First-principles data

crystal, space group, case, method, remark, result
MgNb2Ir2, No. 127, "tungsten substituting for niobium, 1 in 12", HISS, -, density of electronic states g(E) within roughly 0.4 eV on either side of the Fermi level 0.388 states/eV per atom
Hf10Ge7, No. 162, "neutral missing hafnium atom (site 2 of 3), 34-atom cell", HSE12s, -, density of electronic states g(E) within roughly 0.4 eV on either side of the Fermi level 0.478 states/eV per atom
Ta2W3MoN6, No. 8, "neutral oxygen interstitial defect, 36-atom cell", TM, -, density of electronic states g(E) within roughly 0.4 eV on either side of the Fermi level 0.409 states/eV per atom
Y4Rh3Au, No. 123, "neutral yttrium-on-rhodium antisite defect (site 2 of 2), 32-atom cell", HSE06, -, density of electronic states g(E) within roughly 0.4 eV on either side of the Fermi level 0.477 states/eV per atom
Y3Ag3Ga8, C2/m, "La substituting for Y (17-fold site), 1 in 6", PBEsol, -, density of electronic states g(E) within roughly 0.4 eV on either side of the Fermi level 0.292 states/eV per atom
TaWS3Se, No. 6, "antimony substituting for sulfur (site 6 of 6), 1 in 12", rVV10, -, density of electronic states g(E) within roughly 0.4 eV on either side of the Fermi level 0.506 states/eV per atom
MnPt8, I4/mmm, -, MS-PBEl, -, density of electronic states g(E) within roughly 0.4 eV on either side of the Fermi level 1.079 states/eV per atom; spin polarisation near the Fermi level 20.73 %; highest spin magnetic moment among all atomic sites 3.903 μB
La5Sn3O, No. 193, "phosphorus substituting for oxygen, 1 in 4", r²SCAN, -, density of electronic states g(E) within roughly 0.4 eV on either side of the Fermi level 0.530 states/eV per atom
VCoPtPd, No. 119, -, BEEF-vdW, doubtful, density of electronic states g(E) within roughly 0.4 eV on either side of the Fermi level 1.035 states/eV per atom; spin polarisation near the Fermi level -49.06 %; highest spin magnetic moment among all atomic sites 1.342 μB
ZrTi7N8, No. 65, "neutral missing nitrogen atom (site 2 of 3), 32-atom cell", HISS, -, density of electronic states g(E) within roughly 0.4 eV on either side of the Fermi level 0.325 states/eV per atom
RhGaSb, No. 216, "neutral rhodium-on-antimony antisite defect, 24-atom cell", revTPSS, -, density of electronic states g(E) within roughly 0.4 eV on either side of the Fermi level 0.471 states/eV per atom
MnIr5Sn6, No. 150, far pair, r²SCAN, -, density of electronic states g(E) within roughly 0.4 eV on either side of the Fermi level 0.466 states/eV per atom; spin polarisation near the Fermi level -12.18 %; total spin magnetic moment of the cell 7.487 μB; highest spin magnetic moment among all atomic sites 3.888 μB; E(pair) − E(isolated defects) 0.017 eV
HfCu2Al, No. 194, "neutral missing copper atom, 32-atom cell", HSE12s, -, density of electronic states g(E) within roughly 0.4 eV on either side of the Fermi level 0.332 states/eV per atom
iron disilicide, No. 123, "ruthenium substituting for silicon, 1 in 16", HSE06, -, density of electronic states g(E) within roughly 0.4 eV on either side of the Fermi level 0.181 states/eV per atom
FeNi2O4, Fd-3m, -, LDA, doubtful, density of electronic states g(E) within roughly 0.4 eV on either side of the Fermi level 0.734 states/eV per atom; spin polarisation near the Fermi level 1.51 %; highest spin magnetic moment among all atomic sites 2.722 μB
NbB3, No. 15, "tungsten substituting for niobium, 8.33% W", r²SCAN+rVV10+SOC, -, density of electronic states g(E) within roughly 0.4 eV on either side of the Fermi level 0.237 states/eV per atom